Calculated properties

Q: What does r2SCAN+U, with HSE06's ε∞ give for TiTa2O6 (P42/mnm)?
A: The highest Γ-point phonon frequency including LO–TO splitting is 816 cm⁻¹ and the maximum principal refractive index n_max is 3.36.

Q: What does DFT (r2SCAN) give for Ba3Zn7O10 (Pnnm) (remark: without LO-TO splitting)?
A: The top zone-centre optical mode is 660 cm⁻¹.